DFT results

Formula & Symmetry & System & Functional & Remark & Work function Φ [eV] \\
\hline
Ti$_5$O$_2$ & C2/c & (001) face, slab thickness = 13.4 Å & DFT-HSE06 & - & 2.92 \\
Lu2BiO2 & I4/mmm & (101) surface, 10.9 Å film & HSEsol & doubtful & 2.58 \\
Sc$_3$Pd$_2$Cu & P4/mmm & (110) face, slab thickness = 9.2 Å & DFT-HSE06 & - & 3.47 \\
MgRuIrGe & F-43m & (110) face, slab thickness = 6.4 Å & MS1 & - & 4.40 \\
CrAu$_8$ & I4/mmm & (110) face, slab thickness = 12.2 Å & DFT-PBEsol & - & 5.06 \\
Ca$_3$Mg$_2$In$_2$ & Immm & (001) face, slab thickness = 10.5 Å & DFT-r2SCAN & - & 2.46 \\
HfPt$_2$Cu & Pmmn & (100) face, slab thickness = 9.1 Å & DFT-r2SCAN & - & 4.82 \\
Sc$_5$SnTe$_5$ & C2/m & (100) face, slab thickness = 12.2 Å & DFT-PBEsol & - & 3.96 \\